DFT results

Within ωB97M-V/SMD//B3LYP-D4 with no outer waters, the aqueous conversion of [In(C3H6NO3)(H2O)4]²⁺ (octahedral, singlet, ligand bound by 1 amine N and 1 carboxyl O, protonated at alcohol O) to [In(C3H7NO3)(OH)(H2O)4]²⁺ (octahedral, singlet, ligand bound by 1 carboxyl O, protonated at alcohol O and amine N) (balanced by liquid water; ligand, in any protonation state: L-serinate) (remark: not checked against measurements) is found to have a standard Gibbs energy change at 25 °C of 12.0 kJ/mol. Within PBE0-D3(BJ)/SMD//B3LYP-D4 with no outer waters, the aqueous conversion of [Al(C2HO4)(H2O)4]²⁺ (octahedral, singlet, ligand bound by 2 carboxyl O, protonated at carboxyl O) to [Al(C2HO4)(H2O)5]²⁺ (octahedral, singlet, ligand bound by 1 carboxyl O, protonated at carboxyl O) (balanced by liquid water; ligand, in any protonation state: oxalate) (remark: not checked against measurements) is found to have a standard Gibbs energy change at 25 °C of -2.9 kJ/mol. Within PBE0-D3(BJ)/SMD//B3LYP-D4 with no outer waters, the aqueous conversion of [WO(C6H6O7)(OH)2] (distorted octahedral, singlet, ligand bound by 1 alcohol O and 2 carboxyl O, protonated at carboxyl O ×2) to [WO(C6H6O7)(OH)2(H2O)] (octahedral, singlet, ligand bound by 1 alcohol O and 1 carboxyl O, protonated at carboxyl O ×2) (balanced by liquid water; ligand, in any protonation state: citrate) (remark: not checked against measurements) is found to have a standard Gibbs energy change at 25 °C of 23.0 kJ/mol. Within ωB97M-V/SMD//B3LYP-D4 with 12 explicit outer waters and a learned potential's vibrations, the aqueous conversion of [Cu(C2O4)2]³⁻ (T-shaped, singlet, ligand bound by 3 carboxyl O) to [Cu(C2O4)2]³⁻ (seesaw, singlet, ligand bound by 4 carboxyl O) (ligand, in any protonation state: oxalate) (remark: not checked against measurements; unsure by about 10 kJ/mol) is found to have a standard Gibbs energy change at 25 °C of 22.0 kJ/mol. the aqueous conversion of [Bi(NH3)(OH)(H2O)5]²⁺ (distorted pentagonal bipyramidal, singlet) to [Bi(NH3)(OH)(H2O)3]²⁺ (square pyramidal, singlet) (balanced with H2O(l)) was studied in PBE0-D3(BJ)/SMD//B3LYP-D4 with no outer waters (remark: not checked against measurements), where its standard Gibbs energy change at 25 °C equals -11.7 kJ/mol. the aqueous conversion of [Cu(C2H2O2S)(H2O)3] (square pyramidal, doublet, ligand bound by 1 carboxyl O and 1 thiol S) to [Cu(C2H2O2S)(H2O)2] (square planar, doublet, ligand bound by 1 carboxyl O and 1 thiol S) (balanced by liquid water; ligand, in any protonation state: thioglycolate) was studied in ωB97M-V/SMD//B3LYP-D4 with no outer waters (remark: not checked against measurements), where its standard Gibbs energy change at 25 °C equals -0.5 kJ/mol. the aqueous-phase transformation of octahedral [CdF(H<sub>2</sub>O)<sub>5</sub>]⁺ (S = 0) into trigonal bipyramidal [CdF(H<sub>2</sub>O)<sub>4</sub>]⁺ (S = 0) (balanced with H2O(l)) was studied in PBE0-D3(BJ)/SMD//B3LYP-D4 with no outer waters (remark: not checked against measurements), where its standard Gibbs energy change at 25 °C equals 2.5 kJ/mol. the aqueous conversion of [MoO3(C2H3O2)(C2H4O2)]⁻ (distorted octahedral, singlet, ligand bound by 3 carboxyl O, protonated at carboxyl O) to [MoO2(C2H3O2)2(OH)(H2O)]⁻ (octahedral, singlet, ligand bound by 2 carboxyl O) (balanced by liquid water; ligand, in any protonation state: acetate) was studied in PBE0-D3(BJ)/SMD//B3LYP-D4 with no outer waters (remark: not checked against measurements), where its standard Gibbs energy change at 25 °C equals 11.6 kJ/mol. the aqueous conversion of [Pb(HO2)(H2O)4]⁺ (roughly square pyramidal, singlet, ligand bound by 1 O, protonated at O) to [Pb(HO2)(H2O)3]⁺ (seesaw, singlet, ligand bound by 1 O, protonated at O) (balanced by liquid water; ligand, in any protonation state: peroxide) was studied in ωB97M-V/SMD//B3LYP-D4 with no outer waters (remark: not checked against measurements), where its standard Gibbs energy change at 25 °C equals -9.0 kJ/mol. Within LC-ωPBE-D3(BJ)/SMD//B3LYP-D4 with no outer waters, the aqueous conversion of [Ta(C2H3O2)2(OH)3] (distorted pentagonal bipyramidal, singlet, ligand bound by 4 carboxyl O) to [Ta(C2H3O2)(C2H4O2)(OH)4] (octahedral, singlet, ligand bound by 2 carboxyl O, protonated at carboxyl O) (balanced by liquid water; ligand, in any protonation state: acetate) (remark: not checked against measurements) is found to have a standard Gibbs energy change at 25 °C of 16.6 kJ/mol. Within ωB97M-V/SMD//B3LYP-D4 with 12 explicit outer waters and a learned potential's vibrations, the aqueous conversion of [Fe(C6H5O2)(H2O)4]²⁺ (octahedral, sextet, ligand bound by 1 phenolic O and 1 phenolic OH, protonated at coordinated phenolic O) to [Fe(C6H5O2)(H2O)5]²⁺ (octahedral, sextet, ligand bound by 1 phenolic O, protonated at phenolic O) (balanced by liquid water; ligand, in any protonation state: catecholate) (remark: not checked against measurements; unsure by about 10 kJ/mol; a ligand is largely a radical, so the oxidation state is only formal) is found to have a standard Gibbs energy change at 25 °C of 8.0 kJ/mol. Within r2SCAN-D4/SMD//B3LYP-D4 with no outer waters, the aqueous conversion of [Zn(HO2)3(H2O)2]⁻ (trigonal bipyramidal, singlet, ligand bound by 3 O, protonated at O ×3) to [Zn(HO2)2(H2O2)(OH)]⁻ (tetrahedral, singlet, ligand bound by 2 O and 1 OH, protonated at O ×3 and coordinated O) (balanced by liquid water; ligand, in any protonation state: peroxide) (remark: not checked against measurements) is found to have a standard Gibbs energy change at 25 °C of -5.7 kJ/mol. Within PBE0-D3(BJ)/SMD//B3LYP-D4 with no outer waters, the aqueous conversion of [VO(C2HO4)(OH)(H2O)2]⁺ (distorted octahedral, singlet, ligand bound by 2 carboxyl O, protonated at carboxyl O) to [VO(C2HO4)(OH)(H2O)3]⁺ (octahedral, singlet, ligand bound by 1 carboxyl O, protonated at carboxyl O) (balanced by liquid water; ligand, in any protonation state: oxalate) (remark: not checked against measurements) is found to have a standard Gibbs energy change at 25 °C of 18.7 kJ/mol. the aqueous conversion of [Co(NH3)2(OH)(H2O)3]⁺ (octahedral, quartet) to [Co(NH3)2(OH)(H2O)]⁺ (tetrahedral, quartet) (balanced with H2O(l)) was studied in ωB97M-V/SMD//B3LYP-D4 with no outer waters (remark: not checked against measurements), where its standard Gibbs energy change at 25 °C equals -12.2 kJ/mol. Within r2SCAN-D4/SMD//B3LYP-D4 with no outer waters, the aqueous conversion of [MoO2(C6H5O2)2] (distorted octahedral, singlet, ligand bound by 2 phenolic O and 2 phenolic OH, protonated at coordinated phenolic O ×2) to [MoO2(C6H5O2)(C6H6O2)(OH)] (octahedral, singlet, ligand bound by 1 phenolic O and 2 phenolic OH, protonated at coordinated phenolic O ×2 and phenolic O) (balanced by liquid water; ligand, in any protonation state: catecholate) (remark: not checked against measurements) is found to have a standard Gibbs energy change at 25 °C of 18.9 kJ/mol. Within LC-ωPBE-D3(BJ)/SMD//B3LYP-D4 with no outer waters, the aqueous conversion of [Bi(C6H5N3)(H2O)8]³⁺ (tricapped trigonal prismatic, singlet, ligand bound by 1 ring N, protonated at ring N) to [Bi(C6H5N3)(H2O)7]³⁺ (square antiprismatic, singlet, ligand bound by 1 ring N, protonated at ring N) (balanced by liquid water; ligand, in any protonation state: benzotriazole) (remark: not checked against measurements) is found to have a standard Gibbs energy change at 25 °C of -10.2 kJ/mol. the aqueous conversion of [Ni(OH)3(H2O)3]⁻ (octahedral, triplet) to [Ni(OH)3(H2O)2]⁻ (square pyramidal, triplet) (balanced with H2O(l)) was studied in ωB97M-V/SMD//B3LYP-D4 with 12 explicit outer waters and a learned potential's vibrations (remark: not checked against measurements; unsure by about 10 kJ/mol), where its standard Gibbs energy change at 25 °C equals 37.0 kJ/mol. the aqueous conversion of [Ce(C2H4NO2)(H2O)7]²⁺ (tricapped trigonal prismatic, doublet, ligand bound by 2 carboxyl O) to [Ce(C2H4NO2)(H2O)7]²⁺ (square antiprismatic, doublet, ligand bound by 1 carboxyl O) (ligand, in any protonation state: glycinate) was studied in ωB97M-V/SMD//B3LYP-D4 with no outer waters (remark: not checked against measurements), where its standard Gibbs energy change at 25 °C equals 1.3 kJ/mol. Within LC-ωPBE-D3(BJ)/SMD//B3LYP-D4 with no outer waters, the aqueous conversion of [In(NH2OH)(H2O)5]³⁺ (octahedral, singlet, ligand bound by 1 O on N, protonated at amine N) to [In(NH2OH)(H2O)6]³⁺ (capped octahedral, singlet, ligand bound by 1 O on N, protonated at amine N) (balanced by liquid water; ligand, in any protonation state: hydroxylamine) (remark: not checked against measurements) is found to have a standard Gibbs energy change at 25 °C of 19.9 kJ/mol. Within ωB97M-V/SMD//B3LYP-D4 with no outer waters, the aqueous conversion of [GaCl3(H2O)] (tetrahedral, singlet) to [GaCl3(H2O)3] (octahedral, singlet) (balanced with H2O(l)) (remark: not checked against measurements) is found to have a standard Gibbs energy change at 25 °C of 21.6 kJ/mol. Within LC-ωPBE-D3(BJ)/SMD//B3LYP-D4 with no outer waters, the aqueous conversion of [Co(SO4)(OH)(H2O)4]⁻ (octahedral, quartet, ligand bound by 1 sulfuryl O) to [Co(SO4)(OH)(H2O)3]⁻ (trigonal bipyramidal, quartet, ligand bound by 1 sulfuryl O) (balanced by liquid water; ligand, in any protonation state: sulfate) (remark: not checked against measurements) is found to have a standard Gibbs energy change at 25 °C of -3.2 kJ/mol. Within ωB97M-V/SMD//B3LYP-D4 with 12 explicit outer waters and a learned potential's vibrations, the aqueous conversion of [Fe(NO3)2(H2O)4]⁺ (octahedral, sextet, ligand bound by 2 O) to [Fe(NO3)2(H2O)3]⁺ (pentagonal bipyramidal, sextet, ligand bound by 4 O) (balanced by liquid water; ligand, in any protonation state: nitrate) (remark: not checked against measurements; unsure by about 10 kJ/mol) is found to have a standard Gibbs energy change at 25 °C of 3.0 kJ/mol. Within ωB97M-V/SMD//B3LYP-D4 with 12 explicit outer waters and a learned potential's vibrations, the aqueous conversion of [NbO(C2O4)(OH)(H2O)2] (octahedral, singlet, ligand bound by 2 carboxyl O) to [NbO(C2O4)(OH)(H2O)3] (pentagonal bipyramidal, singlet, ligand bound by 2 carboxyl O) (balanced by liquid water; ligand, in any protonation state: oxalate) (remark: not checked against measurements; unsure by about 10 kJ/mol) is found to have a standard Gibbs energy change at 25 °C of 10.0 kJ/mol. the aqueous conversion of [In(HO2)(OH)(H2O)4]⁺ (octahedral, singlet, ligand bound by 1 O, protonated at O) to [In(H2O2)(OH)2(H2O)3]⁺ (octahedral, singlet, ligand bound by 1 OH, protonated at O and coordinated O) (balanced by liquid water; ligand, in any protonation state: peroxide) was studied in ωB97M-V/SMD//B3LYP-D4 with 12 explicit outer waters and a learned potential's vibrations (remark: not checked against measurements; unsure by about 10 kJ/mol), where its standard Gibbs energy change at 25 °C equals 18.0 kJ/mol.